Calculated properties

According to SCAN+rVV10, Zr2MnS4 (space group #227) (no spin) (remark: doubtful: it includes the strain energy of another functional's geometry) has a ΔE vs. FM start of 2444 meV per Mn atom. At the DFT-HSE06 level, CdMnSSe (space group #25) (spins alternating (010) planes) (remark: doubtful: it includes the strain energy of another functional's geometry) shows a ΔE vs. FM start of 11.80 meV per Mn atom. At the DFT (LDA) level, Mn4SnSe8 (space group R-3m) (no spin) (remark: doubtful: it includes the strain energy of another functional's geometry) shows a ΔE vs. FM start of 417.4 meV per Mn atom. According to r²SCAN-L, Na2MnSnO4 (space group #10) (no spin) (remark: doubtful: it includes the strain energy of another functional's geometry) has a ΔE vs. FM start of 1715 meV per Mn atom. According to r²SCAN-L, Mn2Ga2S5 (space group #164) (no spin) (remark: doubtful: it includes the strain energy of another functional's geometry) has a ΔE vs. FM start of 1405 meV per Mn atom. According to DFT-HSE06, LaMnSiN (space group #129) (spins alternating (110) planes) (remark: doubtful: it includes the strain energy of another functional's geometry) has a ΔE vs. FM start of -144.4 meV per Mn atom. At the MS1 level, Hf3Zr2MnGaSb2 (space group Amm2) (spins alternating (001) planes) (remark: doubtful: it includes the strain energy of another functional's geometry) shows a ΔE vs. FM start of -9.22 meV per Mn atom. At the DFT-r2SCAN level, MnZnS2 (space group #156) (no spin) shows a ΔE vs. FM start of 2363 meV per Mn atom.